crystal & symmetry & case & method & remark & result \\
\hline
CrV3Zr4As4 & Pmmm & (111)-oriented surface & r²SCAN & - & surface energy γ 1.53 J/m2 \\
FeNiCs2O4 & P-1 & - & r2SCAN+U & - & compression modulus 62 GPa \\
Fe2CuAuP2 & Cm & - & r2SCAN+rVV10 & - & largest atomic magnetic moment 2.69 Bohr magnetons; magnetisation μ0M 0.02 T; abs(P(EF)) 6 %; FM stabilisation energy against the most favourable competing order -62 meV per magnetic atom \\
NiSbO5P & P2_1/c & - & r2SCAN+U+rVV10 & - & calculated density 5.00 g/cm3; formation energy ΔEcp relative to the most competing phases 7 meV/atom \\
Ni2Mn2SiAs & P-6 & - & r²SCAN & - & compression modulus 138 GPa \\
Au2Si3Bi & Cmcm & no spin & r²SCAN & - & V/N 22.3 Å³ per atom \\
TiCr2Cu5O8 & C2/m & - & r2SCAN+U & - & shear modulus G 45 GPa; elastic modulus 121 GPa \\
VRuAlO5 & P2_1/c & - & r2SCAN+U & - & V/N 9.7 Å³ per atom \\
Mn2PdGa & I4/mmm & - & r²SCAN & the magnetic order is undecided & largest atomic magnetic moment 3.93 Bohr magnetons; magnetisation μ0M 0.60 T; abs(P(EF)) 35 %; FM stabilisation energy against the most favourable competing order -47 meV per magnetic atom \\
Sc2CdGa & Fm-3m & - & r²SCAN & the magnetic order is undecided & largest atomic magnetic moment 0.10 Bohr magnetons; magnetisation μ0M 0.04 T; abs(P(EF)) 6 %; FM stabilisation energy against the most favourable competing order 0.6 meV per magnetic atom \\
SnSe2 & Pa-3 & (511)-oriented surface & r2SCAN+rVV10 & perhaps lowered by a distortion & surface energy γ 0.28 J/m2 \\
PdGeSb2S6 & C2/m & - & r2SCAN+rVV10 & - & ΔEf -0.35 eV per atom \\